DFT results

[r2SCAN ΔSCF on r2SCAN+rVV10 geometries] bare θ-TaN(0001), ending in Ta, O atom (in C6MoO6; bonded to C, and to 3 Ta of the surface; one of 2 alike) of reacted Mo(CO)6 (split into C5MoO5 (on Ta) and CO (on Ta)), surface coverage 1.12 nm⁻² (remark: its lab check passed, but had no case like this; the surface is metastable, as it has a lower form; other products may be lower): O 1s core-level binding energy relative to E_F (calibrated against one experimental peak) = 532.53 eV
[HSE06 ΔSCF on r2SCAN geometries] a-InGaZnO (In:Ga:Zn = 1:3:6), In atom (neighbours O at 2.10, 2.13, 2.17 and 2.20 Å; H at 1.87 Å; nearest metal Ga at 3.24 Å; 1.86 Å from the defect) at an O vacancy holding one H (charge +1; as H on metal; the missing O was bonded to 3 In and 1 Zn; nearest metals In at 2.2 Å, In at 2.5 Å, Zn at 2.5 Å, In at 2.5 Å and In at 3.0 Å) (remark: not checked against measurements; a learned potential made the glass; without the cell's charged background, about 0.2 eV higher per unit of positive charge): XPS chemical shift ΔE_b of the In 3d level relative to its mean in the defect-free film = 0.38 eV